First-principles data

When the etch step (*Ge)(*GeF)GeF2 + HF(g) → (*GeF)GeF3 + *GeH (HF breaking the Ge-Ge back bond; once the site has reacted with 1 F2) on fluorine-terminated germanium (110) with one Ge-F bond per top-layer atom (simulation cell of 1.36 nm²) is calculated with transition-state theory on HSE06-D3(BJ)//r2SCAN+rVV10 with a ωB97M-V cluster correction (remark: r2SCAN+rVV10 missed its lab check on barriers), the log10 of the rate of crossing the barrier in s⁻¹ (from the gas at 1 Torr, per free site, 25 °C) is -13.0, the log10 of the rate of crossing the barrier in s⁻¹ (from the gas at 1 Torr, per free site, 250 °C) is -6.5, the log10 of the rate of crossing the barrier in s⁻¹ (from the gas at 1 Torr, per free site, 600 °C) is -2.9, the log10 of the rate constant of crossing the barrier in s⁻¹ (from the adsorbed state, 25 °C) is -9.1, the log10 of the rate constant of crossing the barrier in s⁻¹ (from the adsorbed state, 250 °C) is -0.2 and the log10 of the rate constant of crossing the barrier in s⁻¹ (from the adsorbed state, 600 °C) is 4.6.